Calculations on ordered TaTiGe0.5Si0.5 (No. 99) with r²SCAN yield a density of states within about 0.2 eV of the Fermi level of 0.526 states/eV per atom, a Drude plasma energy (mean over directions) of 4.133 eV, a Drude plasma energy (in the basal plane) of 4.665 eV, a resistivity times mean free path, ρλ (mean over directions) of 13.79 10⁻¹⁶ Ω m², a resistivity times mean free path, ρλ (in the basal plane) of 10.86 10⁻¹⁶ Ω m² and a resistivity times mean free path, ρλ (along c) of 29.90 10⁻¹⁶ Ω m². Calculations on VSe2 (No. 186) with rVV10 yield a volume of 21.0 Å³ per atom. Calculations on InGa5P3Sb3 (P3m1) (at 3 GPa) with r²SCAN yield a lattice constant a of 4.062 Å, a lattice constant c of 20.36 Å, a density of 5.259 g/cm³, a mean distance to the nearest neighbour of 2.457 Å, a shortest distance from Sb to its first shell of neighbours of 2.545 Å and a longest distance from Sb to its first shell of neighbours of 2.687 Å. With r2SCAN+SOC, we obtain for LuZrZnCd (I4/mmm) a density of states within about 0.2 eV of the Fermi level of 0.850 states/eV per atom. Calculations on KGeSb (No. 186) with PET-OMAD-S (machine-learned potential) yield a shear modulus (Hill average) of 15.54 GPa, a Young's modulus (Hill average) of 39.09 GPa, an elastic constant C11 of 47.90 GPa, an elastic constant C12 of 15.44 GPa, an elastic constant C13 of 17.62 GPa and an elastic constant C33 of 44.59 GPa. Calculations on Au2Sb (P63/mmc) with HSE12s yield a density of states within about 0.2 eV of the Fermi level of 0.302 states/eV per atom. Calculations on AgTlGeF6 (No. 149) (-4.5% (0001) biaxial strain, out-of-plane dimension fixed) with r²SCAN (remark: doubtful: two programs disagree under PBEsol) yield an energy relative to the unstrained cell of 26.02 meV/atom. Calculations on Zr2CO (No. 99) (using the Zr2CN cell parameters) with vdW-DF2 yield a theoretical band gap of 0.00 eV.